[MACE-MPA-0 (machine-learned potential)] TiAl₂ in P6₃/mmc, neutral V_{Ti}, 36-atom host supercell, Ti-rich regime: defect formation enthalpy ΔH_f = 2.47 eV
[DFT-LDA] Sr3Al2MoO9 in P-3m1, neutral Sr vacancy (site 2 of 2), 45-atom cell, from the pure elements (remark: doubtful: it includes the strain energy of another functional's geometry): defect formation enthalpy ΔH_f = 9.37 eV
[DFT-LDA] K2MgCoH6 in P-3, neutral H vacancy, 30-atom cell, from the pure elements (remark: doubtful: it includes the strain energy of another functional's geometry): defect formation enthalpy ΔH_f = 0.52 eV
[optB86b-vdW] ScNiZn3 in Pm-3m, neutral Zn interstitial, 30-atom cell, from the pure elements (remark: doubtful: it includes the strain energy of another functional's geometry): defect formation enthalpy ΔH_f = 0.89 eV
[r2SCAN meta-GGA] ScRhCu₂ in P4/mmm, neutral Rh_{Cu}, 32-atom cell, chemical potentials of the pure elements: defect formation enthalpy ΔH_f = -1.08 eV
[optB88-vdW] Hf3TaSe8 in P-3m1, neutral Ta-on-Hf antisite (site 1 of 2), 36-atom cell, from the pure elements (remark: doubtful: it includes the strain energy of another functional's geometry): defect formation enthalpy ΔH_f = 2.04 eV
[TM] RbO₈ in P4/mmm, neutral Liᵢ, 36-atom host supercell, Rb-rich regime (remark: doubtful: it includes the strain energy of another functional's geometry): defect formation enthalpy ΔH_f = -1.97 eV
[MACE-MPA-0 (machine-learned potential)] Y₂AuZn₅ in P2₁/m, neutral Y_{Au}, 32-atom cell, chemical potentials of the pure elements: defect formation enthalpy ΔH_f = 2.32 eV
[HSE06 hybrid DFT] Ba₃Au in Cmcm, neutral V_{Ba} (14-fold site), 24-atom host supercell, Au-rich regime (remark: doubtful: it includes the strain energy of another functional's geometry): defect formation enthalpy ΔH_f = 0.68 eV
[MACE-MPA-0 (machine-learned potential)] MnFe₂Co₈Ni in Cmm2, neutral V_{Co} (next to 11 Co and 1 Ni), 36-atom cell, chemical potentials of the pure elements: defect formation enthalpy ΔH_f = 1.64 eV
[SevenNet-0 (machine-learned potential)] LaPt₄Ni in P-31m, neutral V_{La} (next to 18 Pt), 36-atom cell, chemical potentials of the pure elements: defect formation enthalpy ΔH_f = 5.73 eV
[r2SCAN meta-GGA] Zr₁₀Ga₃Bi₃ in P-62m, neutral Ga_{Zr} (next to 3 Bi, 2 Ga and 10 Zr), 32-atom cell, chemical potentials of the pure elements: defect formation enthalpy ΔH_f = 0.66 eV
[r²SCAN+SOC] TaWMo₅ in I4mm, neutral V_{Mo} (site 5 of 5), 35-atom cell, chemical potentials of the pure elements (remark: doubtful: it includes the strain energy of another functional's geometry): defect formation enthalpy ΔH_f = 3.74 eV
[HSE06 hybrid DFT] Pt₅CdP in P4/mmm, neutral P_{Pt} (11-fold site), 28-atom cell, chemical potentials of the pure elements (remark: doubtful: it includes the strain energy of another functional's geometry): defect formation enthalpy ΔH_f = 1.01 eV
[r²SCAN+D3(BJ)] In₃Ga₂PAs₄ in Cm, neutral Ga_{As} (site 4 of 4), 30-atom cell, chemical potentials of the pure elements (remark: doubtful): defect formation enthalpy ΔH_f = 2.18 eV
[HSE06 hybrid DFT] Sr₄Zn₃Ga in Pmm2, neutral V_{Sr} (next to 4 Ga and 3 Zn), 32-atom cell, chemical potentials of the pure elements (remark: doubtful: it includes the strain energy of another functional's geometry): defect formation enthalpy ΔH_f = 1.80 eV